- Ti4Ag3 (space group I4/mmm), (110) surface, 10.2 Å film: r²SCAN density of states within about 0.2 eV of the Fermi energy 1.167 states/eV per atom
- Fe2P2O7 (iron(II) pyrophosphate) (space group C2/m, monoclinic), P-site Si (Si_P), sublattice concentration 1/6: r²SCAN+rVV10 (remark: doubtful: the reference from which the result counts may be unsound) substitution energy E_sub -3.2 eV
- (110)-oriented NiMoTiHf surface (space group F-43m, cubic), 8.8 Å thick: HSE density of states within about 0.2 eV of the Fermi energy 0.528 states/eV per atom
- CsMgBi (space group P4/nmm), (100) surface, 12.5 Å film: BLYP+D3(BJ) electron affinity χ 2.0 eV
- Pt2HfS3Se3 (space group Cm, monoclinic), two-dimensional crystal, layer count 1: HSE03 (remark: doubtful) ionization potential 6.0 eV
- (101)-oriented AlZr4As surface (space group P4/mcc, tetragonal), 8.4 Å thick: HSE calculated band gap 0.0 eV
- KCuH2 (space group I-42d), neutral K vacancy, 32-atom cell, from the pure elements: AM05 (remark: doubtful: it includes the strain energy of another functional's geometry) formation enthalpy 1.4 eV
- rhombohedral LaGaO3 (space group R-3c), Te substituting for Ga, 1 in 6: r²SCAN total spin magnetic moment of the cell 1 μ_B, highest spin moment of any atom 0.326 μ_B
- Zr4Pd3PtIn8 (space group I4/mmm): HSE (remark: doubtful: it includes the strain energy of another functional's geometry) formation energy referenced to the P4/mmm phases of ZrPdIn2 and ZrPtIn2 -3.028 meV/atom
- Mo2GaC MAX phase (space group P63/mmc), In substituting for Mo, 1 in 16: PET-MAD-S 1.6 (machine-learned potential) substitution energy E_sub 1.7 eV
- ScGaN2 (space group Cm), (010) surface, 8.4 Å film: HSE specific surface energy 1.4 J m⁻²
- (010)-oriented Ga2Ag5Ba surface (space group Immm, orthorhombic), 3.8 Å thick: WC calculated band gap 0.0 eV
- SnMgBaAs2 (space group Cmc21, orthorhombic): GGA-PBEsol compression modulus 39 GPa
- Sc3RuGa2Al2Zn (space group Amm2): r²SCAN+SOC density of states within about 0.4 eV of the Fermi energy 0.627 states/eV per atom, formation energy referenced to the P-62m phases of Sc3RuGa2Al3 and Sc3RuGa2Zn3 0.592 meV/atom
- Ca3Mg2NbO6 (space group C2): r²SCAN density ρ 4.167 g/cm^3, average nearest-neighbor distance ⟨dNN⟩ 2.146 Å, lattice constant a 5.558 Å, b lattice parameter 9.889 Å, unit-cell edge length c 5.466 Å, lattice parameter β (conventional cell) 108.4 deg
- (100)-oriented GaZnFe4 surface (space group C2/m, monoclinic), 10.5 Å thick: HSE (remark: doubtful: it includes the strain energy of another functional's geometry) specific surface energy 2.0 J m⁻²
- Zn3SSeTe (space group Imm2), (100) surface, 4.0 Å film: r²SCAN specific surface energy 0.3 J m⁻²
- (11-20)-oriented ordered Mg0.25Hg0.75Te surface (space group R3m, rhombohedral), 6.9 Å thick: r²SCAN specific surface energy 0.2 J m⁻²
- MgTe (magnesium telluride) (space group F-43m, cubic), Mg-site Bi (Bi_Mg), sublattice concentration 1/16: PBEsol+SOC (remark: doubtful) total spin magnetic moment of the cell 0.360 μ_B, highest spin moment of any atom 0.102 μ_B, largest absolute orbital contribution to an atom's magnetic moment 0.162 μ_B
- Ag2ScY3 (space group P4/mmm, tetragonal): GGA-PBEsol ΔEf -0.2 eV/atom
- (100)-oriented ramsdellite-type titania surface, 18.8 Å thick: OFR2 electron affinity χ 5.0 eV; vs observed: TiO2 (phase not stated): electron affinity 3.9 eV
- SnZr5Ge2 (space group Fmmm, orthorhombic), Sn-site Ga (Ga_Sn), sublattice concentration 1/4: r²SCAN+SOC substitution energy E_sub 0.4 eV
- IrCrTiHf (space group I4/mmm, tetragonal): PBEsol+SOC density of states within about 0.4 eV of the Fermi energy 0.809 states/eV per atom, highest spin moment of any atom 1.034 μ_B, largest absolute orbital contribution to an atom's magnetic moment 0.022 μ_B
- (10-10)-oriented Cu6Y2Ca surface (space group P6/mmm, hexagonal), 12.5 Å thick: HSE electron work function 3.6 eV
- Tl2CaBr4 (space group C2/m, monoclinic): r²SCAN+SOC average electron effective mass 0.63 m_e
- (100)-oriented ZnMg2S2Se surface (space group Cmc21, orthorhombic), 17.9 Å thick: TM electron affinity χ 3.0 eV
- (110)-oriented Heusler SnNi2Zr surface, 6.6 Å thick: GGA-PBEsol density of states within about 0.2 eV of the Fermi energy 0.879 states/eV per atom
- Al2MgGeN4 (space group Pm, monoclinic), N-site O (O_N) (next to 1 Al, 1 Ge and 2 Mg), sublattice concentration 1/16: DFT-LDA (remark: doubtful: it includes the strain energy of another functional's geometry) substitution energy E_sub -1.1 eV
- Zn5CdMgO7 (space group R3m, rhombohedral), neutral Cd antisite on the Zn site (Cd_Zn) (site 1 of 5), 42-atom host supercell, chemical potentials taken from the elemental phases: SevenNet-l3i5 (machine-learned potential) formation enthalpy 1.0 eV
- zinc-blende InAs (space group F-43m), Pt substituting for In, 1 in 16: GGA-PBEsol substitution energy E_sub 1.4 eV
- AlCo2Fe2 (space group R-3m, rhombohedral): TM magnetic moment per atom 1.6 Bohr magnetons per atom
- (11-20)-oriented AlZn3 surface (space group R-3m, rhombohedral), 4.2 Å thick: GGA-PBEsol specific surface energy 1.0 J m⁻²